First-principles data

Crystal & System & Method & Remark & Initial-state In 1s core-level shift (CLS) from the mean In binding energy in the defect-free film [eV] & Initial-state contribution to the In 1s binding energy shift, referenced to the same atom with no defect present [eV] \\
\hline
amorphous In-Zn oxide (In:Zn = 5:1) & In atom (bonded to 4 O; 3.07 Å from the defect) at interstitial H (charge +1; as a hydroxyl; nearest metals In at 2.6 Å, In at 2.7 Å, In at 2.8 Å, In at 2.9 Å and In at 3.1 Å) & r²SCAN & not checked against measurements; a learned potential made the glass; without the cell's charged background, about 0.2 eV higher per unit of positive charge; with the core hole its sign may differ & 0.00 & 0.04 \\
amorphous In-Ga oxide (In:Ga = 2:1) & In atom (bonded to 4 O and 1 H; to 6 O without the defect; 2.00 Å from the defect) at interstitial H (charge -1; as H on metal; nearest metals In at 1.8 Å, In at 2.0 Å, Ga at 2.4 Å, Ga at 3.3 Å and Ga at 3.6 Å) & r²SCAN & not checked against measurements; a learned potential made the glass; usually not the lowest form at this charge; without the cell's charged background, about 0.2 eV higher per unit of positive charge; with the core hole its sign may differ & 0.38 & 0.16 \\
indium zinc oxide (amorphous, 2 In per 1 Zn) & In atom (bonded to 5 O; 3.59 Å from the defect) at an O vacancy (charge +2; the missing O was bonded to 3 In and 1 Zn; nearest metals In at 2.3 Å, In at 2.5 Å, In at 2.6 Å, In at 2.8 Å and Zn at 2.9 Å) & r²SCAN & not checked against measurements; a learned potential made the glass; includes a lasting rearrangement of the glass; without the cell's charged background, about 0.2 eV higher per unit of positive charge; with the core hole its sign may differ & -0.02 & -0.03 \\
amorphous In-Ga-Zn oxide (In:Ga:Zn = 2:1:3) & In atom (with a share of the trapped electrons; neighbours O at 2.15, 2.24, 2.32 and 2.34 Å; nearest metal In at 3.35 Å; 1.91 Å from the defect) at an O vacancy (charge 0; the missing O was bonded to 3 In and 1 Zn; nearest metals In at 1.9 Å, Zn at 2.3 Å, In at 2.4 Å, In at 2.5 Å and Zn at 2.8 Å) & r²SCAN & not checked against measurements; a learned potential made the glass; it may ionize in a larger cell; with the core hole its sign may differ & 0.44 & 0.20 \\
amorphous In-Ga-Zn-O (In:Ga:Zn = 2:1:1) & In atom (bonded to 6 O; 3.78 Å from the defect) at an O vacancy with one H 2.9 Å away (charge -1; as H on metal; the missing O was bonded to 2 In, 1 Ga and 1 Zn; the metals nearest to the vacant site are Ga at 1.6 Å, In at 1.9 Å, Zn at 2.3 Å, In at 2.3 Å and Zn at 3.0 Å) & r²SCAN & not checked against measurements; a learned potential made the glass; it may ionize in a larger cell; metals trap two of the electrons, and in HSE06 such forms are almost never as stable as charge +1; without the cell's charged background, about 0.2 eV higher per unit of positive charge; with the core hole its sign may differ & -0.34 & -0.26 \\
amorphous In-Ga-Zn-O (In:Ga:Zn = 2:3:1) & In atom (bonded to 5 O and 1 H; to 6 O without the defect; 2.16 Å from the defect) at an O vacancy holding two H (charge +2; as one H on metal and a hydroxyl; the missing O was bonded to 1 In, 2 Ga and 1 Zn; nearest metals Ga at 1.8 Å, Ga at 2.3 Å, In at 2.4 Å, Zn at 2.8 Å and Ga at 3.4 Å) & r²SCAN & not checked against measurements; a learned potential made the glass; without the cell's charged background, about 0.2 eV higher per unit of positive charge; with the core hole its sign may differ & 0.24 & 0.47 \\
indium gallium oxide (amorphous, 1 In per 2 Ga) & In atom (neighbours O at 2.06, 2.15, 2.18, 2.19, 2.20 and 2.29 Å; nearest metal Ga at 3.00 Å; 3.15 Å from the defect) at interstitial H (charge +1; as a hydroxyl; nearest metals Ga at 2.5 Å, Ga at 2.6 Å, Ga at 2.8 Å, Ga at 2.9 Å and In at 3.1 Å) & r²SCAN & not checked against measurements; a learned potential made the glass; includes a lasting rearrangement of the glass; without the cell's charged background, about 0.2 eV higher per unit of positive charge; with the core hole its sign may differ & -0.21 & 0.37 \\
indium gallium oxide (amorphous, 1 In per 5 Ga) & In atom (bonded to 6 O; 3.60 Å from the defect) at an O vacancy (charge +2; the missing O was bonded to 1 In and 2 Ga; nearest metals Ga at 2.1 Å, In at 2.3 Å, Ga at 3.1 Å, Ga at 3.5 Å and In at 3.6 Å) & r²SCAN & not checked against measurements; a learned potential made the glass; without the cell's charged background, about 0.2 eV higher per unit of positive charge; with the core hole its sign may differ & -0.39 & 0.05 \\
amorphous In-Ga-Zn oxide (In:Ga:Zn = 4:1:1) & In atom (bonded to 6 O; 3.00 Å from the defect) at an O vacancy holding two H (charge 0; as two H on metals; the missing O was bonded to 3 In; nearest metals In at 2.1 Å, In at 2.2 Å, In at 2.2 Å, In at 3.0 Å and In at 3.4 Å) & r²SCAN & not checked against measurements; a learned potential made the glass; with the core hole its sign may differ & 0.30 & -0.01 \\
indium zinc oxide (amorphous, 1 In per 2 Zn) & In atom (with a share of the trapped electrons; neighbours O at 2.13, 2.25 and 2.27 Å; nearest metal Zn at 3.07 Å; 2.42 Å from the defect) at interstitial H (charge -1; as a hydroxyl; nearest metals In at 2.4 Å, Zn at 2.5 Å, Zn at 2.5 Å, In at 2.6 Å and Zn at 3.4 Å) & r²SCAN & not checked against measurements; a learned potential made the glass; it may ionize in a larger cell; metals trap two of the electrons, and in HSE06 such forms are almost never as stable as charge +1; without the cell's charged background, about 0.2 eV higher per unit of positive charge; with the core hole its sign may differ & 0.26 & -0.54 \\
amorphous In-Ga-Zn oxide (In:Ga:Zn = 5:1:6) & In atom (bonded to 6 O; 2.65 Å from the defect) at interstitial H (charge +1; as a hydroxyl; nearest metals In at 2.6 Å, Zn at 2.7 Å, In at 2.8 Å, In at 2.8 Å and Ga at 2.9 Å) & r²SCAN & not checked against measurements; a learned potential made the glass; without the cell's charged background, about 0.2 eV higher per unit of positive charge; with the core hole its sign may differ & 0.17 & 0.16 \\
amorphous In2O3 & In atom (bonded to 6 O; 2.73 Å from the defect) (the higher in shift of 2 such) at interstitial H (charge -1; as a hydroxyl; nearest metals In at 2.6 Å, In at 2.7 Å, In at 2.7 Å, In at 2.7 Å and In at 2.9 Å) & r²SCAN & not checked against measurements; a learned potential made the glass; it may ionize in a larger cell; metals trap two of the electrons, and in HSE06 such forms are almost never as stable as charge +1; without the cell's charged background, about 0.2 eV higher per unit of positive charge; with the core hole its sign may differ & 0.11 & 0.30 \\
amorphous In-Ga-Zn-O (In:Ga:Zn = 10:1:1) & In atom (bonded to 5 O; 3.95 Å from the defect) at an O vacancy (charge +2; the missing O was bonded to 3 In and 1 Zn; nearest metals In at 2.0 Å, Zn at 2.2 Å, In at 2.2 Å, In at 2.9 Å and Zn at 3.1 Å) & r²SCAN & not checked against measurements; a learned potential made the glass; includes a lasting rearrangement of the glass; without the cell's charged background, about 0.2 eV higher per unit of positive charge; with the core hole its sign may differ & 0.19 & 0.04 \\
amorphous In-Ga-Zn-O (In:Ga:Zn = 3:2:1) & In atom (bonded to 5 O and 1 H; to 6 O without the defect; 2.29 Å from the defect) at an O vacancy holding two H (charge +2; as one H on metal and a hydroxyl; the missing O was bonded to 2 In and 2 Ga; nearest metals Ga at 1.7 Å, In at 2.3 Å, In at 2.4 Å, Ga at 2.6 Å and In at 3.5 Å) & r²SCAN & not checked against measurements; a learned potential made the glass; without the cell's charged background, about 0.2 eV higher per unit of positive charge; with the core hole its sign may differ & 0.67 & 0.55 \\
indium gallium oxide (amorphous, 3 In per 1 Ga) & In atom (bonded to 5 O; 3.35 Å from the defect) at interstitial H (charge +1; as a hydroxyl; nearest metals In at 2.5 Å, In at 2.7 Å, In at 2.9 Å, In at 3.2 Å and In at 3.3 Å) & r²SCAN & not checked against measurements; a learned potential made the glass; without the cell's charged background, about 0.2 eV higher per unit of positive charge; with the core hole its sign may differ & 0.44 & 0.20 \\
indium gallium oxide (amorphous, 1 In per 1 Ga) & In atom (bonded to 5 O; 2.93 Å from the defect) at an O vacancy (charge +2; the missing O was bonded to 3 In; nearest metals In at 2.7 Å, In at 2.7 Å, Ga at 2.8 Å, In at 2.9 Å and In at 3.2 Å) & r²SCAN & not checked against measurements; a learned potential made the glass; without the cell's charged background, about 0.2 eV higher per unit of positive charge; with the core hole its sign may differ & -0.16 & 0.17 \\
indium zinc oxide (amorphous, 1 In per 3 Zn) & In atom (bonded to 6 O; 2.74 Å from the defect) at interstitial H (charge -1; as a hydroxyl; nearest metals Zn at 2.3 Å, Zn at 2.5 Å, Zn at 2.7 Å, In at 2.7 Å and In at 2.7 Å) & r²SCAN & not checked against measurements; a learned potential made the glass; it may ionize in a larger cell; metals trap two of the electrons, and in HSE06 such forms are almost never as stable as charge +1; without the cell's charged background, about 0.2 eV higher per unit of positive charge; with the core hole its sign may differ & 0.12 & -0.04 \\
InGaZnO$_{4}$ in the amorphous phase & In atom (bonded to 5 O and 1 H; to 5 O without the defect; 2.17 Å from the defect) at interstitial H (charge -1; as H on metal; nearest metals In at 1.8 Å, In at 2.2 Å, Zn at 2.4 Å, Ga at 3.1 Å and Ga at 3.3 Å) & r²SCAN & not checked against measurements; a learned potential made the glass; usually not the lowest form at this charge; includes a lasting rearrangement of the glass; without the cell's charged background, about 0.2 eV higher per unit of positive charge; with the core hole its sign may differ & -0.32 & -0.09 \\
amorphous In-Ga-Zn-O (In:Ga:Zn = 3:1:1) & In atom (bonded to 4 O; to 6 O without the defect; 2.21 Å from the defect) at an O vacancy (charge 0; the missing O was bonded to 2 In, 1 Ga and 1 Zn; nearest metals Ga at 1.4 Å, In at 2.0 Å, In at 2.2 Å, Zn at 2.6 Å and Ga at 3.2 Å) & r²SCAN & not checked against measurements; a learned potential made the glass; it may ionize in a larger cell; with the core hole its sign may differ & 0.54 & 0.20 \\